Simulation summary

DFT (r2SCAN) run on wurtzite AlN with Ca on 16.7% of the cation sites and Ti on 16.7% of the cation sites, (0001) film at -2% biaxial strain, one quasi-random Al32Ca8Ti8N48 cell (remark: the same calculation in r2SCAN+rVV10 missed its lab check) finished: optical permittivity perpendicular to c = 5.13, optical permittivity along c = 5.32
DFT (r2SCAN) run on Si-doped wurtzite ZnO with Si on 4.17% of cation sites and charge-compensating vacancies on 4.17% of cation sites, fully relaxed Zn₄₄Si₂O₄₈ supercell, one special quasi-random structure (remark: the same calculation in r2SCAN+rVV10 missed its lab check) finished: optical permittivity perpendicular to c = 4.10, optical permittivity along c = 4.17